{"compound": "Se₃Sn₂", "space_group": "P3̄m1, trigonal", "method": "r2SCAN", "logarithmic mean energy of the phonons that couple in r2SCAN [meV]": 8.2, "London penetration depth without defects in r2SCAN [nm]": 101, "coherence length without defects in r2SCAN [nm]": 133, "spread of the superconducting gap over the Fermi surface in r2SCAN [%]": 59, "product of λ and the phonons' mean square energy in r2SCAN [meV²]": 81}
{"compound": "MnP-type GeRh", "method": "r2SCAN", "logarithmic mean energy of the phonons that couple in r2SCAN [meV]": 11.2, "London penetration depth without defects in r2SCAN [nm]": 60, "coherence length without defects in r2SCAN [nm]": 184, "spread of the superconducting gap over the Fermi surface in r2SCAN [%]": 69, "product of λ and the phonons' mean square energy in r2SCAN [meV²]": 152}
{"compound": "Ta2Si", "space_group": "I4/mcm", "method": "r2SCAN", "logarithmic mean energy of the phonons that couple in r2SCAN [meV]": 15.3, "London penetration depth without defects in r2SCAN [nm]": 64, "coherence length without defects in r2SCAN [nm]": 1465, "product of λ and the phonons' mean square energy in r2SCAN [meV²]": 147}
{"compound": "AlCNb₂ MAX phase", "space_group": "P6₃/mmc, hexagonal", "method": "r2SCAN", "logarithmic mean energy of the phonons that couple in r2SCAN [meV]": 26.8, "London penetration depth without defects in r2SCAN [nm]": 48, "coherence length without defects in r2SCAN [nm]": 4264, "product of λ and the phonons' mean square energy in r2SCAN [meV²]": 500}
{"compound": "Ga₃GeSc₄", "space_group": "Imm2, orthorhombic", "method": "r2SCAN", "logarithmic mean energy of the phonons that couple in r2SCAN [meV]": 18.8, "London penetration depth without defects in r2SCAN [nm]": 87, "coherence length without defects in r2SCAN [nm]": 567, "product of λ and the phonons' mean square energy in r2SCAN [meV²]": 188}
{"compound": "Ba₂Ni₅Si₄", "space_group": "C2/m, monoclinic", "method": "r2SCAN", "logarithmic mean energy of the phonons that couple in r2SCAN [meV]": 7.5, "London penetration depth without defects in r2SCAN [nm]": 82, "coherence length without defects in r2SCAN [nm]": 284, "spread of the superconducting gap over the Fermi surface in r2SCAN [%]": 107, "product of λ and the phonons' mean square energy in r2SCAN [meV²]": 146}
{"compound": "ordered Zr₀.₂₅Ti₀.₇₅N", "space_group": "R3̄m, rhombohedral", "method": "r2SCAN", "logarithmic mean energy of the phonons that couple in r2SCAN [meV]": 31.6, "London penetration depth without defects in r2SCAN [nm]": 37, "coherence length without defects in r2SCAN [nm]": 43, "spread of the superconducting gap over the Fermi surface in r2SCAN [%]": 33, "product of λ and the phonons' mean square energy in r2SCAN [meV²]": 1223}
{"compound": "Mg2Cd5In5", "space_group": "C2/m", "method": "r2SCAN", "logarithmic mean energy of the phonons that couple in r2SCAN [meV]": 6.5, "London penetration depth without defects in r2SCAN [nm]": 32, "coherence length without defects in r2SCAN [nm]": 478, "spread of the superconducting gap over the Fermi surface in r2SCAN [%]": 25, "product of λ and the phonons' mean square energy in r2SCAN [meV²]": 67}
{"compound": "ordered ScSe₀.₅S₀.₅", "space_group": "R3̄m, rhombohedral", "method": "r2SCAN", "logarithmic mean energy of the phonons that couple in r2SCAN [meV]": 17.5, "London penetration depth without defects in r2SCAN [nm]": 63, "coherence length without defects in r2SCAN [nm]": 360, "spread of the superconducting gap over the Fermi surface in r2SCAN [%]": 72, "product of λ and the phonons' mean square energy in r2SCAN [meV²]": 209}
{"compound": "ordered Hf₀.₇₅Zr₀.₂₅N", "space_group": "R3̄m, rhombohedral", "method": "r2SCAN", "logarithmic mean energy of the phonons that couple in r2SCAN [meV]": 24.3, "London penetration depth without defects in r2SCAN [nm]": 34, "coherence length without defects in r2SCAN [nm]": 56, "spread of the superconducting gap over the Fermi surface in r2SCAN [%]": 48, "product of λ and the phonons' mean square energy in r2SCAN [meV²]": 1156}
{"compound": "BeGeLu", "space_group": "P6̄m2, hexagonal", "method": "r2SCAN", "logarithmic mean energy of the phonons that couple in r2SCAN [meV]": 23.4, "London penetration depth without defects in r2SCAN [nm]": 46, "coherence length without defects in r2SCAN [nm]": 6951, "product of λ and the phonons' mean square energy in r2SCAN [meV²]": 332}
{"compound": "Hf4N3", "space_group": "R-3m", "method": "r2SCAN", "logarithmic mean energy of the phonons that couple in r2SCAN [meV]": 25.6, "London penetration depth without defects in r2SCAN [nm]": 58, "coherence length without defects in r2SCAN [nm]": 178, "spread of the superconducting gap over the Fermi surface in r2SCAN [%]": 67, "product of λ and the phonons' mean square energy in r2SCAN [meV²]": 792}
{"compound": "ScTi2N3", "space_group": "P-3m1", "method": "r2SCAN", "logarithmic mean energy of the phonons that couple in r2SCAN [meV]": 34.4, "London penetration depth without defects in r2SCAN [nm]": 48, "coherence length without defects in r2SCAN [nm]": 101, "spread of the superconducting gap over the Fermi surface in r2SCAN [%]": 40, "product of λ and the phonons' mean square energy in r2SCAN [meV²]": 1081, "thermodynamic critical field at 0 K [mT]": 52}
{"compound": "SrAu2Sb2", "space_group": "P21/m", "method": "r2SCAN", "logarithmic mean energy of the phonons that couple in r2SCAN [meV]": 5.1, "London penetration depth without defects in r2SCAN [nm]": 65, "coherence length without defects in r2SCAN [nm]": 566, "spread of the superconducting gap over the Fermi surface in r2SCAN [%]": 59, "product of λ and the phonons' mean square energy in r2SCAN [meV²]": 43}
{"compound": "As₂CaZr", "space_group": "R3̄m, rhombohedral", "method": "r2SCAN", "logarithmic mean energy of the phonons that couple in r2SCAN [meV]": 18.2, "product of λ and the phonons' mean square energy in r2SCAN [meV²]": 70}
{"compound": "CuLaOSb", "space_group": "P4/nmm, tetragonal", "method": "r2SCAN", "logarithmic mean energy of the phonons that couple in r2SCAN [meV]": 6.3, "London penetration depth without defects in r2SCAN [nm]": 71, "coherence length without defects in r2SCAN [nm]": 655, "product of λ and the phonons' mean square energy in r2SCAN [meV²]": 79}
{"compound": "N₃Sc₂Zr", "space_group": "Immm, orthorhombic", "method": "r2SCAN", "logarithmic mean energy of the phonons that couple in r2SCAN [meV]": 44.9, "London penetration depth without defects in r2SCAN [nm]": 41, "coherence length without defects in r2SCAN [nm]": 3729, "product of λ and the phonons' mean square energy in r2SCAN [meV²]": 891}
{"compound": "GaOZr₃", "space_group": "Cmcm, orthorhombic", "method": "r2SCAN", "logarithmic mean energy of the phonons that couple in r2SCAN [meV]": 19.1, "London penetration depth without defects in r2SCAN [nm]": 70, "coherence length without defects in r2SCAN [nm]": 434, "product of λ and the phonons' mean square energy in r2SCAN [meV²]": 252}
{"compound": "Cd₂Hg", "space_group": "I4/mmm, tetragonal", "method": "r2SCAN", "logarithmic mean energy of the phonons that couple in r2SCAN [meV]": 4.6, "London penetration depth without defects in r2SCAN [nm]": 33, "coherence length without defects in r2SCAN [nm]": 609, "spread of the superconducting gap over the Fermi surface in r2SCAN [%]": 49, "product of λ and the phonons' mean square energy in r2SCAN [meV²]": 32}
{"compound": "Ga₃Pr₃Pt₈", "space_group": "Immm, orthorhombic", "method": "r2SCAN", "logarithmic mean energy of the phonons that couple in r2SCAN [meV]": 5.8, "London penetration depth without defects in r2SCAN [nm]": 78, "coherence length without defects in r2SCAN [nm]": 103, "spread of the superconducting gap over the Fermi surface in r2SCAN [%]": 31, "product of λ and the phonons' mean square energy [meV²]": 67}
{"compound": "Li3Au13", "space_group": "Im-3m", "method": "r2SCAN", "logarithmic mean energy of the phonons that couple in r2SCAN [meV]": 8.0, "product of λ and the phonons' mean square energy in r2SCAN [meV²]": 45}
{"compound": "Al₃Au₈La₃", "space_group": "Immm, orthorhombic", "method": "r2SCAN", "logarithmic mean energy of the phonons that couple in r2SCAN [meV]": 8.2, "London penetration depth without defects in r2SCAN [nm]": 69, "coherence length without defects in r2SCAN [nm]": 491, "product of λ and the phonons' mean square energy in r2SCAN [meV²]": 88}
{"compound": "C₅Zr₆", "space_group": "C2/m, monoclinic", "method": "r2SCAN", "logarithmic mean energy of the phonons that couple in r2SCAN [meV]": 40.0, "product of λ and the phonons' mean square energy in r2SCAN [meV²]": 662}
{"compound": "B₂NbTi", "space_group": "Amm2, orthorhombic", "method": "r2SCAN", "logarithmic mean energy of the phonons that couple in r2SCAN [meV]": 39.6, "product of λ and the phonons' mean square energy in r2SCAN [meV²]": 768}
{"compound": "Ca₂NiPd₂", "space_group": "Cmce, orthorhombic", "method": "r2SCAN", "logarithmic mean energy of the phonons that couple in r2SCAN [meV]": 10.6, "product of λ and the phonons' mean square energy [meV²]": 27.6}
{"compound": "AlOTi₃", "space_group": "Cmcm, orthorhombic", "method": "r2SCAN", "logarithmic mean energy of the phonons that couple in r2SCAN [meV]": 24.9, "London penetration depth without defects in r2SCAN [nm]": 77, "coherence length without defects in r2SCAN [nm]": 687, "product of λ and the phonons' mean square energy in r2SCAN [meV²]": 366}
{"compound": "Ge₂InLa₂", "space_group": "P4/mbm, tetragonal", "method": "r2SCAN", "logarithmic mean energy of the phonons that couple in r2SCAN [meV]": 10.8, "London penetration depth without defects in r2SCAN [nm]": 77, "coherence length without defects in r2SCAN [nm]": 425, "spread of the superconducting gap over the Fermi surface in r2SCAN [%]": 61, "product of λ and the phonons' mean square energy in r2SCAN [meV²]": 89}